First-principles data

We ran GGA-PBEsol on Ba2ScNbO6 (space group Amm2, #38) (-1.5% biaxial strain in the (010) plane) (remark: without LO-TO splitting) and found that its highest zone-center phonon frequency is 774 cm-1.